## BaYF5 (barium yttrium fluoride) (space group P4/mmm)
r2SCAN results
valence-band hole effective mass within the ab plane: 8.6 m_0
hole effective mass along c: 2.8 m_0

## Dy6CrSi2S14 (space group P1)
r2SCAN results
m_h* (6° from c*): 8.0 m_0
m_h* (8° from b): 22 m_0
hole effective mass at 6° from the normal to the bc plane: 25 m_0

## Np2ZrS6 (neptunium zirconium sulfide) (space group C2/m)
r²SCAN+rVV10 results
m_h* (3° from c*): 1.7 m_0
effective hole mass parallel to b: 3.5 m_0
hole effective mass at 3° from the a axis: 12 m_0

## Ra3Ti2O7 (radium titanium oxide) (space group I4/mmm)
r2SCAN results
valence-band hole effective mass within the ab plane: 2.4 m_0
hole effective mass along c: 2.5 m_0

## MnCr2NbO8 (manganese chromium niobium oxide) (space group Cmmm)
r²SCAN+U results
hole effective mass along c: 0.97 m_0
hole mass along the a-axis: 5.7 m_0
effective hole mass parallel to b: 6.2 m_0

## C14H28CoNa2O20 (space group P-1)
r²SCAN+U+rVV10 results
hole mass along an axis tilted 8° from [01−1]: 3.8 m_0
hole effective mass at 3° from the a axis: 7.9 m_0

## Li3PaPu3S8 (space group R-3m)
r2SCAN results
valence-band hole effective mass within the ab plane: 13 m_0
hole effective mass along c: 41 m_0

## RbCaSb (rubidium calcium antimonide) (space group P4/nmm)
r²SCAN+rVV10 results
valence-band hole effective mass within the ab plane: 2.2 m_0
hole effective mass along c: 31 m_0

## PbSnPoSe (space group R3m)
r²SCAN+rVV10 results
valence-band hole effective mass within the ab plane: 0.13 m_0
hole effective mass along c: 0.088 m_0

## Na2MnSnS4 (space group C2)
r²SCAN+rVV10 results
effective hole mass parallel to b: 3.5 m_0
hole effective mass at 10 degrees from the crystallographic c direction: 7.2 m_0
hole effective mass at 10° from the normal to the bc plane: 9.9 m_0

## K2MgBe2Se4 (potassium magnesium beryllium selenide) (space group C2/m)
r2SCAN results
effective hole mass parallel to b: 0.30 m_0
hole effective mass at 3° from the normal to the bc plane: 7.6 m_0
hole effective mass at 3 degrees from the crystallographic c direction: 18 m_0

## BaBiCuTe3 (space group P21/m)
r²SCAN+rVV10 results
effective hole mass parallel to b: 0.32 m_0
hole mass along an axis tilted 6° from [10−1]: 22 m_0
hole mass along an axis tilted 5° from [101]: 30 m_0

## AgCuZrSe3 (silver copper zirconium selenide) (space group Cmcm)
r2SCAN results
hole mass along the a-axis: 0.21 m_0
hole effective mass along c: 0.83 m_0
effective hole mass parallel to b: 24 m_0

## C12H10Cl3N2Sb (space group P-1)
r²SCAN+rVV10 results
hole effective mass at 4° from the a axis: 3.4 m_0
hole mass along an axis tilted 16° from [01−1]: 18 m_0
hole mass along an axis tilted 17° from [1−1−1]: 35 m_0

## RbKSeS (space group P3m1)
r²SCAN+rVV10 results
valence-band hole effective mass within the ab plane: 4.2 m_0
hole effective mass along c: 1.2 m_0

## Bi4Mg(P2O7)4 (space group P1)
r2SCAN results
hole mass along an axis tilted 5° from [1−10]: 2.4 m_0
hole effective mass at 24° from the a axis: 12 m_0

## Sr7Hf(BO3)6 (space group R-3)
r2SCAN results
valence-band hole effective mass within the ab plane: 11 m_0
hole effective mass along c: 5.5 m_0

## C4H4ClN3 (space group P21/c)
r²SCAN+rVV10 results
hole effective mass at 14° from the a axis: 5.9 m_0
m_h* (14° from c*): 23 m_0
effective hole mass parallel to b: 27 m_0

## KMnSbI6 (space group P312)
r²SCAN+U+rVV10 results
valence-band hole effective mass within the ab plane: 5.3 m_0
hole effective mass along c: 3.7 m_0

## KAgSn2Br6 (potassium silver tin bromide) (space group P1)
r²SCAN+rVV10 results
hole mass along an axis tilted 20° from [11−1]: 0.80 m_0
hole mass along an axis tilted 20° from [1−1−1]: 1.4 m_0
hole mass along an axis tilted 19° from [101]: 9.4 m_0

## Cs3AuF6 (cesium gold fluoride) (space group P4/mnc)
r2SCAN results
hole effective mass along c: 0.61 m_0

## Na2UB2O7 (space group C2/c)
r2SCAN results
effective hole mass parallel to b: 1.3 m_0
m*_h (∥ [101]): 1.7 m_0
hole mass along an axis tilted 5° from [10−1]: 5.0 m_0

## K10O3Br4 (space group I4/mmm)
r²SCAN+rVV10 results
valence-band hole effective mass within the ab plane: 1.3 m_0

## trizinc diarsenide (space group P42/nmc)
r2SCAN results
valence-band hole effective mass within the ab plane: 0.39 m_0
hole effective mass along c: 0.37 m_0
experimental value: Zn3As2 (tetragonal): hole mass 0.65 m_e

## LiAgHgBr4 (lithium silver mercury bromide) (space group Imma)
r²SCAN+rVV10 results
hole mass along the a-axis: 1.3 m_0
hole effective mass along c: 3.5 m_0
effective hole mass parallel to b: 9.6 m_0

## C26H20CoN10S2 (space group C2/m)
r²SCAN+rVV10 results
hole mass along the a-axis: 18 m_0

## inverse spinel nickel(II) aluminate (space group Imma)
r²SCAN+U results
hole mass along the a-axis: 0.86 m_0
effective hole mass parallel to b: 5.9 m_0

## AgCuRe2O8 (silver copper rhenium oxide) (space group C2/m)
r²SCAN+rVV10 results
effective hole mass parallel to b: 2.0 m_0

## iron(III) oxychloride (space group Pmmn)
r²SCAN+U+rVV10 results
hole mass along the a-axis: 0.47 m_0
hole effective mass along c: 4.7 m_0
effective hole mass parallel to b: 14 m_0

## In(NH3)3Cl3 (space group P-1)
r²SCAN+rVV10 results
hole mass along an axis tilted 7° from [01−1]: 2.8 m_0
hole mass along an axis tilted 15° from [1−1−1]: 8.4 m_0
hole effective mass at 12° from the a axis: 35 m_0

## C8H5NO8U (space group C2/c)
r²SCAN+rVV10 results
hole mass along an axis tilted 2° from [101]: 1.4 m_0
effective hole mass parallel to b: 4.8 m_0
hole mass along an axis tilted 8° from [10−1]: 31 m_0

## C16H17NO6 (space group P-1)
r²SCAN+rVV10 results
hole effective mass at 15° from the normal to the bc plane: 6.2 m_0
hole effective mass at 10 degrees from the crystallographic c direction: 14 m_0
m_h* (6° from b*): 41 m_0